Simulation summary

Crystal; Symmetry; System; Functional; Calculated band gap [eV]
rhombohedral cadmium cyanamide; R3̄m; +1% biaxial strain parallel to (0001); HSE06 hybrid DFT; 3.60